DFT results

When phenol adsorbed on bare Co(0001) (coverage 1.19 per nm², intact) is calculated with vdW-DF2 (remark: the same calculation in r2SCAN+rVV10 missed its lab check), the adsorption energy E_ads (negative = exothermic) is -0.56 eV.
When the dissociation of adsorbed CHCHCCCH into adsorbed CHCHCCC and H on the Ni/Si-terminated NiSi(111) surface is calculated with harmonic transition-state theory on optB88-vdW//rev-vdW-DF2 (remark: the same calculation in rev-vdW-DF2 missed its lab check on barriers), the log10 kf(200 °C) in s⁻¹ is -6.5, the log10 kf(300 °C) in s⁻¹ is -3.0, the log10 kf(400 °C) in s⁻¹ is -0.5 and the common logarithm of the rate constant of the back reaction in s⁻¹ per site, at 300 °C and unit coverages is 0.9.
We ran HSE06 on r²SCAN geometries on an O atom (bonded to 3 In and 1 Ga; 3.12 Å from the defect) at an O vacancy (charge 0; the missing O was bonded to 3 In and 1 Ga; nearest metals Ga at 1.8 Å, In at 2.0 Å, In at 2.4 Å, In at 2.5 Å and Ga at 3.5 Å) in amorphous indium gallium zinc oxide with an atomic ratio of In:Ga:Zn = 2:1:2 (remark: such values missed their lab check; a learned potential made the glass) and found that its C_Q(¹⁷O) is -2.54 MHz.
When the gas-phase dissociation (SiH3)2O⁺ → SiH3 + SiH3O⁺ (rearranged) is calculated with ωB97M-V//ωB97X-D3(BJ) (remark: not checked against measurements), the E_diss at 0 K is 0.99 eV.
We ran RPBE on Cl at the Ir(111)/β-Si3N4(0001) coincidence interface (one solute atom per 1.60 nm², matched at 25:3 surface cells, rotated by 30°, Si3N4 strained by 3.2% and 3.2%) (remark: the same calculation in r2SCAN missed its lab check; an idealized interface, with no sites tried inside the Si3N4; includes a transfer of charge that parted faces wouldn't have) and found that its Rice-Wang change in cleavage work per impurity atom (negative when embrittling), impurity left on the Si3N4 side of the cleaved interface is -2.61 eV.
When the asymmetric 14.6° tilt grain boundary about [0001], (5 -9 4 0)/(1 -3 2 0) in hcp Ru is calculated with PBEsol + Landauer transport (remark: the same calculation in r2SCAN missed its lab check), the specific resistance is 0.451 fΩ m², the 1 − T̄ for electrons incident from the (5 -9 4 0) grain (T̄ = mean transmission probability) is 39.0 %, the 1 − T̄ for electrons incident from the (1 -3 2 0) grain (T̄ = mean transmission probability) is 40.2 % and the areal Landauer conductance is 0.8784 ×10¹⁵ S/m².
We ran ωB97M-V//r²SCAN+rVV10 with a CCSD(T) cluster correction on the reaction H* + H* → H2(g) (recombinative desorption) at the two atoms of one dimer (Si-H and Si-H) on H-covered Si0.75Ge0.25(001)-2×1, coherently strained to Si (−1.0% in-plane strain) (2.36 nm² cell) (remark: r2SCAN+rVV10 missed its lab check on barriers; one random arrangement of the alloy) and found that its activation energy is 2.93 eV and its reverse barrier from the adsorbed products is 0.75 eV.
When gaseous La(vinyl)Cl2⁻ (doublet, anion of: dichloro(vinyl)lanthanum) is calculated with ωB97X-D3(BJ), the distance between the central La atom and a coordinating C atom is 2.482 angstrom, the distance between the central La atom and a coordinating Cl atom is 2.686 angstrom, the narrowest C–La–Cl angle is 110 °, the largest C–La–Cl bond angle is 114 ° and the chlorine–lanthanum–chlorine angle is 115 °.
We ran LAK on r²SCAN geometries on an O atom (bonded to 1 Ga and 3 Zn at 1.91 to 2.23 Å) in amorphous indium gallium zinc oxide with an atomic ratio of In:Ga:Zn = 1:3:6 (defect-free, quenched sample 2) (remark: such values missed their lab check; a learned potential made the glass) and found that its C_Q(¹⁷O) is 1.37 MHz.
When interstitial W in ZrSiO4 [I41/amd] (with the pure elements as reservoirs) is calculated with r²SCAN with HSE06 band edges (remark: a lower state may be missing; not checked against measurements), the formation energy with the Fermi level at midgap is 6.09 eV and the most stable charge state with the Fermi level at midgap is 2 e.
We ran RPBE//rev-vdW-DF2 on surface-bound NO on the (111) facet of molybdenum (1.2 nm² cell) (remark: at best metastable in rev-vdW-DF2) and found that its average chemisorption or physisorption energy per adsorbate at 6.7 per nm², negative if bound is -2.61 eV.
We ran r²SCAN+rVV10 on the reaction OH* + Hhfac → hfac* + H2O (Hhfac = hexafluoroacetylacetone (enol)) on amorphous HfO2 with 6.7 OH per nm² (1.19 nm² cell) (remark: this method missed its lab check on barriers; one patch of a glass that a learned potential made) and found that its energy of the transition state with respect to the separated reactants is -1.49 eV and its highest energy barrier from a minimum lying on the path itself is 0.13 eV.
When the reaction Si-H* + SiMe3(NMe2) → Si-SiMe3* + HNMe2 (ligand exchange on a hydrogen-ended surface) on 4H-SiC(0001), with one H on each top Si atom (0.98 nm² cell) is calculated with r²SCAN+rVV10 (remark: on the hexagonally stacked one of this polytype's two terraces), the new Si-Si bond length in the product is 2.49 angstrom.
When a Ga-site vacancy in InGaZnO4 (IGZO) [P2/m, #10] (Ga and Zn ordered in rows, charge -2, spin 1/2, about Cs symmetry, nucleus: In with 6 O at 2.09 to 2.25 Å, 4.81 Å from the atom with the most spin, mean of 2 alike) is calculated with hybrid DFT (HSE06) (remark: this charge is never the stable one; a lower, rearranged state exists; the state is in doubt), the quadrupolar coupling constant CQ of ¹¹⁵In is 195 MHz, the asymmetry parameter η is 0.69 and the Voronoi spin population of the atom is 0.000 electrons.
When a coherent epitaxial Ti film on Pt(111) (2 monolayers) is calculated with r²SCAN+rVV10 (remark: the slab's magnetism may be an artefact), the work function is 4.25 eV, the shortest distance between the first layer and substrate Pt atoms is 2.67 angstrom, the absolute Hirshfeld spin moment per atom of the top layer is 1.22 Bohr magnetons and the top-layer d-band center, εd − EF is 1.34 eV.
When a Ga atom (bonded to 4 O at 1.86 to 1.90 Å) in amorphous indium gallium zinc oxide with an atomic ratio of In:Ga:Zn = 1:3:2 (defect-free, quenched sample 2) is calculated with LAK on r²SCAN geometries (remark: such values missed their lab check; a learned potential made the glass), the ⁷¹Ga QCC (C_Q) is -17.0 MHz.
We ran r²SCAN+rVV10 + harmonic transition-state theory on rescaled r²SCAN geometries and vibrations on O diffusing interstitially in TaN (tantalum nitride) [P-62m, #189] (on the way O takes a site of N and pushes that atom out, in the fastest direction, along [001]) (remark: not checked against measurements; a lower path may have been missed) and found that its log10 diffusivity (m²/s, T = 100 °C) is -73.2, its log10 diffusivity (m²/s, T = 400 °C) is -42.9, its log10 diffusivity (m²/s, T = 800 °C) is -28.8, its Arrhenius activation energy Ea of diffusion at 400 °C is 5.04 eV and its log10 D0 (D0 in m²/s, T = 400 °C) is -5.2.
We ran ωB97M-V//ωB97X-D3(BJ) on gaseous Ir(O2CH)2 (name: bis(formato)iridium) and found that its lowest-energy spin multiplicity is 2.
We ran DFT (r2SCAN) on an H atom (neighbours In at 1.80 Å (which has 4 O), In at 2.05 Å (5 O); nearest O at 2.53 and 2.84 Å) at interstitial H (charge -1; as H on metal; nearest metals In at 1.8 Å, In at 2.0 Å, Zn at 3.0 Å, Zn at 3.0 Å and Zn at 3.2 Å) in amorphous In-Ga-Zn oxide (In:Ga:Zn = 1:1:4) (remark: such values missed their lab check, which had only other elements; a learned potential made the glass; usually not the lowest form at this charge; includes a lasting rearrangement of the glass) and found that its ²H quadrupolar coupling constant (C_Q) is 0.071 MHz and its electric field gradient asymmetry parameter is 0.05.
We ran r²SCAN-D4//ωB97X-D3(BJ) on the gas-phase dissociative electron attachment e⁻ + MnI(CO)4 → Mn(CO)4⁻ + I (remark: not checked against measurements; the double hybrid and the other functionals disagree) and found that its Eth (thermochemical, 0 K) is 0.28 eV.
When the gas-phase dissociative ionization e⁻ + HfPhCl3 → HfCl3⁺ + Ph + 2 e⁻ is calculated with ωB97M-V//ωB97X-D3(BJ) (remark: not checked against measurements), the Eth (thermochemical, 0 K) is 11.64 eV.
When the Si adatom on Si-terminated FeB-type TiSi(110) (top atoms shifted to the lowest form found in the cut's own cell) is calculated with DFT (PBEsol) (remark: not checked against measurements; uses lower magnetic states in which it wasn't relaxed; this form of the face wouldn't be stable in equilibrium), the E_f^eff at 300 °C (relative to stoichiometric bulk) is 0.37 eV.
When the breaking of the silicon-silicon bond in Si(SiH3)(OH)F-SiH3 (a molecular model of silicon) by HF under aqueous conditions (3 further explicit waters, etchant at 1 mol/L, associative path) is calculated with DLPNO-CCSD(T)/CBS//B3LYP-D4 plus ωB97M-V/SMD solvation (remark: this method missed its lab check; the change with temperature is unreliable), the base-10 logarithm of the per-bond Eyring rate in s⁻¹ at 80 °C and an etchant concentration of 1 mol L⁻¹ is -1.9.
We ran r²SCAN+rVV10 on a shorted capacitor of polar (Pca21) HfO2 (001) between RuAl(110) electrodes (8 cation planes thick, CsCl-type RuAl strained to fit the film, abrupt single-domain model, polarization counted from cubic fluorite) (remark: this method missed its lab check; includes any change in the interface's bonding) and found that its change in electron Schottky barrier height on polarization reversal (P away from minus toward the electrode) is -0.45 eV, its change in electron Schottky barrier height on polarization reversal, scaled to a thick film (P away from minus toward the electrode) is -0.40 eV and its effective screening length of the electrodes is -0.032 angstrom.
We ran PBE0-D3(BJ) on the gas-phase reaction BCl2(NiPr2) → BCl2(NHiPr) + propene (remark: not checked against measurements) and found that its reaction enthalpy ΔHr at T = 298 K is 63.0 kJ/mol and its ΔS of reaction at T = 298 K and p = 1 bar is 198 J/(mol K).
We ran DFT (r2SCAN) on Hf0.5Zr0.5O2:Al (Pca2₁, 6.25% cation-site substitution, 1.56% of O sites vacant for charge balance) ((001) film at -2% biaxial strain, one quasi-random Hf15Zr15Al2O63 cell, uniform polarization reversal through the tetragonal structure) (remark: the same calculation in r2SCAN+rVV10 missed its lab check; real films switch at far lower fields) and found that its theoretical intrinsic coercivity from the steepest slope of the polarization-reversal path, forward is 9.0 MV/cm and its backward intrinsic coercive field (maximum-slope estimate from the switching path) is 6.6 MV/cm.
We ran DFT (r2SCAN) on a peroxide O-O dimer (self-trapped holes, defect charge +2) in amorphous In-Zn-O (2:1 In:Zn) (on atoms within a few Å of an O site at the top of the valence band, originally bonded to Zn at 1.91 Å, Zn at 2.13 Å, In at 2.14 Å, In at 2.18 Å) (remark: a learned potential made the glass; not checked against measurements, and a related check on crystals missed; a single hole may be bound too weakly; one site in one model; includes a lasting rearrangement of the glass; the holes would rather be in the valence band) and found that its effective correlation energy U is -0.21 eV.
We ran r²SCAN-D4//ωB97X-D3(BJ) on gaseous Mo(NtBu)Me (name: (tert-butylimido)(methyl)molybdenum) (remark: not checked against measurements) and found that its first vertical ionization energy is 7.26 eV, its ionization energy (adiabatic) is 6.29 eV, its vertical electron affinity EA_v is 0.55 eV, its electron affinity (adiabatic) is 0.60 eV and its vertical photodetachment energy of the anion is 0.59 eV.
We ran a collision-limit estimate on ωB97M-V//PBE0-D3(BJ) with Lindemann falloff on the gas-phase reaction MoO2(acac)2 → MoO2(acac) + acac (acac: acetylacetonate) (remark: not checked against measurements) and found that its upper-limit log10 k (k in s⁻¹) at 300 °C with 100 Pa of N2 as bath gas is -5.7.
We ran r²SCAN ΔSCF on r²SCAN+rVV10 geometries on a surface Al atom (bonded to 4 O and F, and to O of the adsorbate; 1.9 Å below the adsorbate-free surface's top heavy atom) beside intact adsorbed N2O on Al2O3 (amorphous, 7.2 surface F per nm²) (coverage 0.90 per nm²) (remark: its lab check passed, but had no case like this; one small patch, and a learned potential made the glass; the surface is metastable, as it has a lower form) and found that its Al 2p3/2 chemical shift referenced to the substrate's own Al 2p3/2 line is 0.89 eV, its initial-state component of the Al 2p3/2 binding energy shift with respect to the substrate line is 0.73 eV and its final-state term of ΔEB(Al 2p3/2) relative to the substrate peak is 0.16 eV.
When gaseous PGMEA (name: 1-methoxy-2-propyl acetate) is calculated with B2GP-PLYP-D3(BJ)//ωB97X-D3(BJ) (remark: not checked against measurements), the adiabatic ionization energy (rearranged cation) is 8.33 eV.
When [Fe(CN)6]³⁻ dissolved in water (octahedral, doublet, ligand bound by 6 C; ligand, in any protonation state: cyanide) is calculated with B3LYP-D4/C-PCM with 12 explicit outer waters, the mean Fe–C_ligand bond distance is 1.953 angstrom, the number of H-bonds donated to outer-shell waters is 0.00 and the number of hydrogen bonds donated to the solute by outer-shell water molecules is 10.